First-principles data

Task: estimate the r2SCAN meta-GGA result for the (20-21) surface plane of Tc2RhO6 (P-31m, No. 162).
Answer: E_surf 1.38 J m-2